We ran optB88-vdW on rev-vdW-DF2 geometries on an ordered monolayer of the thiol C11H24S (R-SH → RS* + ½ H2, R = undecyl) on adsorbate-free W(110) surface (4.72 molecules per nm², 1 per cell) (remark: not checked against measurements) and found that its energy of reaction per attached molecule starting from the unfunctionalised substrate and the gas (negative if downhill) is -3.50 eV. When the reaction RuO4 → RuO3* + O* at a full inhibitor layer of acetylacetone (enol) (bound by Hacac → C5H7O2* + ½ H2; 3.4 per nm²), less one molecule per cell, on bare TiN(100) slab (1.78 nm² cell, gas at 10 Pa) is calculated with transition-state theory on rev-vdW-DF2//r2SCAN+rVV10 (remark: not checked against measurements; from a constrained structure, not a true saddle; other bonds change too; with estimated vibrations), the log10 of the back-reaction rate constant in s⁻¹ at 250 °C is 7.0. When a B vacancy (VB) in h-BN (at the measured lattice, charge -1, spin 1, about D3h symmetry, nucleus: B with 3 N at 1.44 to 1.45 Å, 2.81 Å from the atom with the most spin, mean of 3 alike) is calculated with r2SCAN on HSE06 geometries (remark: in a test radical the isotropic part was over 25% off the all-electron value), the isotropic ¹¹B hyperfine coupling constant is -1.24 MHz and the ¹¹B anisotropic hyperfine constant b (A∥ = a + 2b) is 0.53 MHz. We ran PW6B95-D3(BJ)//ωB97X-D3(BJ) on the gas-phase abstraction Ru(PhEt)(chd) + CH3 → Ru(cyclo[C(CH2CH2)CHCHCHCHCH])(chd) + CH4 (PhEt: ethylbenzene, chd: 1,3-cyclohexadiene) (remark: the same calculation in ωB97M-V missed its lab check on transition metals' reaction enthalpies) and found that its 298 K reaction enthalpy is -20.6 kJ mol⁻¹.